According to rev-vdW-DF2, the band of the rock of CH3 bonded to C (mixed with the C-C stretch of CH3 bonded to C; the 3rd highest in wavenumber of 3 such; 2 modes per cell) at the reacting site after the step O-SiMe3* + AlMe2(OiPr) → O-AlMe(OiPr)* + SiMe4 (earlier: SiMe3(NMe2) binds at O-H and loses NMe2 as HNMe2) on α-cristobalite SiO2(101) with 4.9 single silanols per nm² (1.6 nm² cell) (remark: not checked against measurements; the product may have lower forms) has an integrated IR absorption intensity per cell, polarised along the surface normal of 0.0 km/mol.